First-principles data

ditungsten carbide (W₂C) (P3̄1m), Sb diffusion by exchange with a vacancy, occupying the W lattice site, associated with a missing W atom by PBEsol on r2SCAN geometries (remark: not checked against measurements; activation energies built on it missed their lab check) -> migration barrier (within the (001) plane) 3.86 eV, upper bound on the migration barrier (in all three dimensions) 4.00 eV, top of the highest hop in which the guest moves (above the lowest guest-vacancy pair) 3.86 eV
Mo(110) slab with a p(2×1) array of O adatoms in threefold-coordinated hollows (½ monolayer), O atom (in C12H10Co2O6; bonded to C; one of 5 alike) of reacted dicobalt hexacarbonyl tert-butylacetylene (rearranged), adsorption density 0.55 nm⁻² by r2SCAN ΔSCF on r2SCAN+rVV10 geometries (remark: not checked against measurements; other products may be lower) -> core-level O 1s binding-energy shift (relative to O bonded to C in gaseous CCTBA, after adding the adsorbate-free surface's work function) -1.96 eV, initial-state part of the O 1s shift (relative to O bonded to C in gaseous CCTBA, after adding the adsorbate-free surface's work function) 0.36 eV, final-state (screening) part of the O 1s shift (relative to O bonded to C in gaseous CCTBA, after adding the adsorbate-free surface's work function) -2.32 eV
monoclinic ZrO2 (P21/c), F on O's site next to Sc on Zr's site, in its lowest form at each charge by HSE (remark: not checked against measurements) -> lowest principal value of the elastic dipole (positive if it expands the crystal) (charge 0) -3.0 eV, middle principal value of the elastic dipole (positive if it expands the crystal) (charge 0) -0.1 eV, highest principal value of the elastic dipole (positive if it expands the crystal) (charge 0) 1.4 eV
gaseous LiMe, name: methyllithium by binary-encounter-Bethe (BEB) theory on G0W0 levels//ωB97X-D3(BJ) (remark: not checked against measurements) -> total electron-impact ionization cross section at 8 eV 0.154 Å², total electron-impact ionization cross section at 10 eV 0.767 Å², total electron-impact ionization cross section at 12 eV 1.36 Å², total electron-impact ionization cross section at 15 eV 2.59 Å², total electron-impact ionization cross section at 20 eV 4.10 Å², total electron-impact ionization cross section at 30 eV 5.82 Å²
pristine (100) face of TiN, ordered monolayer of the sulfonic acid C8H18O3S (R-SO3H → RSO3* + ½ H2, R = octyl), 3.74 molecules/nm², 1 per cell by BEEF-vdW on rev-vdW-DF2 geometries (remark: this kind of calculation missed its lab check; such changes were mostly too negative) -> change in work function on coating 1.21 eV
Ir(acac)(CO)2 adsorbed on Ir(111) precovered with 3.7 NH per nm², 1.61 nm² cell, acac: acetylacetonate by optB88-vdW//rev-vdW-DF2 (remark: the same calculation in rev-vdW-DF2 missed its lab check on clean surfaces; the layer has a lower arrangement that the search missed; the search may have missed a lower arrangement of the layer) -> change in adsorption energy from the clean surface (positive if weaker) 0.33 eV
reaction Hf(NH3)Cp2Cl* → Hf(HCl)(NH2)Cp2* on Hf/N-terminated HfN(100) by rev-vdW-DF2 (remark: this method missed its lab check; only an estimate, as no saddle converged; a reactant or product has no intact minimum) -> activation barrier from the adsorbed reactant 2.17 eV
GaAs(110) surface without adsorbates, reaction Ga(CH3)3(g) → Ga(CH3)2* + CH3* (dissociative adsorption; Ga(CH3)2 goes to the As atom and CH3 to the Ga atom) at two bonded surface atoms (bare Ga and bare As), 1.35 nm² simulation cell by ωB97M-V//r2SCAN+rVV10 (remark: not checked against measurements) -> adsorption energy before reaction (negative if bound) -0.97 eV
calcium and germanium co-doped zinc blende GaN, 12.5 at.% Ca and 12.5 at.% Ge on the cation sublattice, cell and ions relaxed to zero stress, single Ga₃₆Ca₆Ge₆N₄₈ SQS cell by r2SCAN+rVV10 -> mean Bader charge of Ga 1.64 e, mean Bader charge of Ge 2.03 e, mean Bader charge of Ca 1.44 e, mean Bader charge of N -1.66 e
amorphous In-Ga-Zn oxide (In:Ga:Zn = 2:1:2), O atom (bonded to 2 In and 1 Ga; 2.75 Å from the defect) at an O vacancy with one H 3.5 Å away (charge -1; as H on metal; the missing O was bonded to 2 In and 1 Zn; the metals nearest to the vacant site are In at 1.6 Å, Zn at 1.7 Å, Zn at 1.8 Å, In at 3.6 Å and Zn at 4.0 Å) by r²SCAN (remark: such values missed their lab check; a learned potential made the glass; metals trap two of the electrons, and in HSE06 such forms are almost never as stable as charge +1) -> quadrupole coupling C_Q of ¹⁷O 5.88 MHz, field-gradient asymmetry η 0.36
C-type yttrium oxide, Sb atom occupying an Y lattice site, 6-fold O-coordinated Y site, mean distance 2.28 Å, total magnetic moment 0 μB for q = +2 and 1 μB for q = +1 by HSE (remark: one charge is never the lowest (negative U); such energies were too low in their lab check) -> vertical emission energy if radiative (electron capture at charge +2) 0.73 eV, vertical photoionization energy (electron release from charge +1) 3.68 eV
SiO₂ (amorphous, surface OH: 4.1 nm⁻²), band of the C-H stretch of CH bonded to two C and Hf (5 modes per cell) at the reacting site after the step O-H* + (O)2Hf(C5H5)(NMe2)* → (O)3Hf(C5H5)* + HNMe2 (earlier: HfCp(NMe2)3 binds at O-H and loses NMe2 as HNMe2, then the grafted group loses NMe2 as HNMe2 to another O-H), slab model with a cell area of 1.5 nm² by GGA-PBEsol (remark: one small patch, and a learned potential made the glass; the product may have lower forms) -> mean length of the stretching bonds 1.091 Å
Ru(0001), with a quarter layer of O in hcp hollows (2×2), recoil ejection of Ru from the surface, kick along the outward normal to the Ru atom, which has 10 Ru-Ru and 1 Ru-O bonds to the surface and lies 1.14 Å below the highest atom, 1.01 nm² cell at 0 K, one trajectory after a recoil of 9.66 eV by r2SCAN molecular dynamics -> force pulling the Ru back (at 13.82 fs) 4.00 eV/Å, force pulling the Ru back (at 25.67 fs) 2.21 eV/Å, force pulling the Ru back (at 41.13 fs) 2.60 eV/Å, force pulling the Ru back (at 58.47 fs) 2.69 eV/Å, force pulling the Ru back (at 76.47 fs) 2.25 eV/Å, force pulling the Ru back (at 97.47 fs) 1.95 eV/Å
non-crystalline GeSe, reaction Ge-Ge + CH3OH → Ge-OCH3 + H-Ge of one molecule with one Ge-Ge bond, one typical site, d(Ge–Ge) = 2.72 Å, attacked Ge bound to 2 Se + 1 Ge, leaving Ge to 2 Se + 2 Ge, ∠(attacked–leaving–neighbor) = 114°, 115°, 127° by r2SCAN+rVV10 (remark: this method missed its lab check on reaction energies; a learned potential made the glass; includes a lasting rearrangement of the glass) -> free energy of reaction (each gas at 1 bar, 25 °C) 1.58 eV, free energy of reaction (each gas at 1 bar, 400 °C) 2.30 eV, free energy of reaction (each gas at 1 bar, 900 °C) 3.21 eV
aluminum nitride (AlN), C atom occupying a N lattice site next to a S atom occupying a N lattice site, charge 0, atom: C with 4 Al at 1.87 to 1.89 Å, part of the defect by HSE06 ΔSCF on r2SCAN geometries (remark: such values missed their lab check) -> core-level C 1s binding-energy shift (relative to C on N's site at charge -1) 0.58 eV
free-standing α-PbO₂-type (Pbcn) TiO₂(100) slab with 6 cation layers, indexed with a = 4.5 Å, b = 5.5 Å, c = 4.9 Å, coverage of 1 H₂O per 27 Å² on each surface by LDA on r2SCAN+rVV10 geometries (remark: not checked against measurements; these methods wrongly put other TiO2 phases below rutile) -> energy relative to the bulk rutile (P42/mnm) phase and free H2O at 0 K 104.3 meV per cation, energy of the crystal that it was cut from relative to the bulk rutile (P42/mnm) phase -28.2 meV per cation
CH2OH adsorbed on Rh(100) by r2SCAN+rVV10//rev-vdW-DF2 (remark: the same calculation in rev-vdW-DF2 missed its lab check) -> formation energy (against CH4(g), H2O(g) and H2(g)) 0.76 eV
the aqueous cleavage of the Si-N bond of Si(NHSiH3)(OH)2-NHSiH3 (a cluster model of silicon nitride) by OH⁻ with N(CH3)4⁺, 3 further explicit waters, etchant at 1 mol/L, its parts already together, associative path by PBE0-D3(BJ)/SMD//B3LYP-D4 (remark: this method missed its lab check; in ωB97M-V/SMD it lies below a neighboring minimum, so is no barrier from that side) -> Gibbs energy of the third transition state relative to the separated reactants (Si-N breaks and H transfer, 25 °C) 32.7 kJ/mol
Si₀.₅Ge₀.₅(100)-(2×1):H (one H bonded to each dimer atom), band of the bend of SiH bonded to three Ge (mixed with the bend of SiH bonded to two Ge and Si; 2 modes per cell) at the reacting site before the step Si-H* + Hf(NMe2)4 → Si-Hf(NMe2)3* + HNMe2, slab model with a cell area of 1.2 nm² by r2SCAN+rVV10 (remark: not checked against measurements; one random arrangement of the alloy) -> infrared intensity (per cell, field normal to the surface) 0.0 km/mol
insertion SiCl(CH₃)₃(g) + GeH₂(g) → CH₃Si(CH₃)₂GeH₂Cl(g) by PW6B95-D3(BJ)//ωB97X-D3(BJ) -> reaction enthalpy at 298 K -133.0 kJ/mol
zinc oxide (ZnO), Cr atom occupying a Zn lattice site, RTA at 300 K, q = +1, S = 3/2, n_def = 1×10²⁰ cm⁻³, without phonon–carrier scattering by PBEsol (partly with r2SCAN force constants) + T-matrix and Boltzmann transport (remark: the same calculation in r2SCAN missed its lab check on dopants that give free carriers; the defect's scattering is probably a little low; leaves out scattering by the defect's spin or reorientation; the force constants are rough; sensitive to a small gap between the defect's levels) -> phonon frequency (below which 50% of the heat is carried) 1.9 THz, phonon mean free path (below which 50% of the heat is carried) 76 nm
bare Ta(110), reaction OH* → O* + H* (ligand's decomposition on a metal; following H2O → OH* + H), 1.23 nm² cell by rev-vdW-DF2//r2SCAN+rVV10 (remark: not checked against measurements) -> activation barrier 0.69 eV, reverse barrier 2.18 eV
zero-bias MIM junction of FE Hf₀.₅Zr₀.₅O₂(001) (Pca2_1) with Mo(110) on both sides, 8 cation planes, ordered alloy film, bcc Mo strained in-plane to the film, monodomain with abrupt interfaces, P from cubic fluorite, top electrode's first atomic layer swapped entirely for Pt, down-polarized (away from the top interface) by TASK on r2SCAN+rVV10 geometries (remark: not checked against measurements; an electrode reconstructed) -> out-of-plane electric field in the film (negative if it opposes the polarization) -4.5 MV/cm
an O vacancy with added 2 H near the interface of amorphous ZrO2 on amorphous SiO2, 1.2 Å into the amorphous ZrO2 from interface 1 by HISS (remark: one site in one model; a metastable level in HSE06; the passivant doesn't stay bonded at the defect; the defect moves or rebonds away from this site; a nearby site is lower; a lower state of another sort isn't counted; the same calculation in HSE06 missed its lab check) -> transition level above valence band of amorphous ZrO2 (+4/+3) 4.67 eV